Calculated properties

crystal & system & theory & remark & quadrupole coupling C_Q of ¹⁷O [MHz] \\
\hline
amorphous InGaZnO4 of low density (5.53 g/cm³) & O atom (bonded to 3 In and 1 Zn; 3.79 Å from the defect) at an O vacancy holding two H (charge +2; as one H on metal and a hydroxyl; the missing O was bonded to 1 In, 1 Ga and 1 Zn; nearest metals Zn at 1.9 Å, In at 2.1 Å, Ga at 2.7 Å, Zn at 3.4 Å and Zn at 3.4 Å) & LAK on r2SCAN geometries & such values missed their lab check; a learned potential made the glass & 2.08 \\
amorphous 2:1:2 indium-gallium-zinc oxide & O atom (bonded to 3 Zn at 1.90 to 1.95 Å), non-defective cell, melt-quench realization 3 & r2SCAN with semicore states & such values missed their lab check; a learned potential made the glass; the sign means little, as η is near 1 & 3.64 \\
amorphous 1:3:6 indium-gallium-zinc oxide & O atom (bonded to 2 Ga and 1 Zn; 3.11 Å from the defect) at interstitial H (charge -1; as a hydroxyl; nearest metals Zn at 2.5 Å, Zn at 2.6 Å, In at 2.7 Å, Ga at 3.0 Å and Zn at 3.0 Å) & HSE06 on r2SCAN geometries & such values missed their lab check; a learned potential made the glass; it may ionize in a larger cell; metals trap two of the electrons, and in HSE06 such forms are almost never as stable as charge +1; includes a lasting rearrangement of the glass & 5.81 \\
amorphous In-Zn-O with In:Zn = 1:1 & O atom (bonded to 2 In and 2 Zn; 2.87 Å from the defect) at an O vacancy holding one H (charge -1; as H on metal; the missing O was bonded to 1 In and 3 Zn; nearest metals Zn at 1.8 Å, Zn at 2.1 Å, In at 2.2 Å, Zn at 2.4 Å and Zn at 3.3 Å) & LAK on r2SCAN geometries & such values missed their lab check; a learned potential made the glass; it may ionize in a larger cell; metals trap two of the electrons, and in HSE06 such forms are almost never as stable as charge +1 & 4.16 \\
amorphous In-Ga-Zn oxide (In:Ga:Zn = 1:1:4) & O atom (bonded to 3 Zn; 1.90 Å from the defect) at interstitial H (charge +1; as a hydroxyl; nearest metals Zn at 2.3 Å, Zn at 2.4 Å, Zn at 2.4 Å, Zn at 2.6 Å and Zn at 2.7 Å) & LAK on r2SCAN geometries & such values missed their lab check; a learned potential made the glass; includes a lasting rearrangement of the glass & 2.82 \\
amorphous 1:2:1 indium-gallium-zinc oxide & O atom (bonded to 1 In and 2 Ga; 1.65 Å from the defect) at interstitial H (charge +1; as a hydroxyl; nearest metals In at 2.5 Å, Ga at 2.5 Å, In at 2.6 Å, Ga at 3.0 Å and Ga at 3.0 Å) & HSE06 on r2SCAN geometries & such values missed their lab check; a learned potential made the glass; includes a lasting rearrangement of the glass & -2.91 \\
amorphous 1:3:2 indium-gallium-zinc oxide & O atom (bonded to 2 Ga and 2 Zn at 1.87 to 2.27 Å), non-defective cell, melt-quench realization 2 & LAK on r2SCAN geometries & such values missed their lab check; a learned potential made the glass; the sign means little, as η is near 1 & 3.38 \\
amorphous In-Ga-Zn oxide (In:Ga:Zn = 5:1:3) & O atom (bonded to 3 In and 1 Ga at 1.85 to 2.34 Å), defect-free, quenched sample 1 & HSE06 on r2SCAN geometries & such values missed their lab check; a learned potential made the glass & 2.59 \\